## Co2FeNPd (space group #123)
r2SCAN meta-GGA results
C11: 389 GPa
C12: 129 GPa
C13: 133 GPa
C33: 340 GPa
C44: 80.2 GPa
C66: 96.6 GPa

## Er(ClO4)3 (space group P63/m)
r2SCAN meta-GGA results
C11: 43.8 GPa
C12: 16.6 GPa
C13: 39.6 GPa
C33: 107 GPa
C44: 34.5 GPa

## C4H12AlF5N10 (space group #43)
r2SCAN+rVV10 results
C44: 10.4 GPa
C55: 15.3 GPa
C66: 10.7 GPa

## La2MgMoO6 (space group P-1)
r2SCAN+U results
C24: 26.1 GPa
C25: 2.3 GPa
C26: 14.0 GPa
C34: 4.0 GPa
C35: 31.1 GPa
C36: 12.5 GPa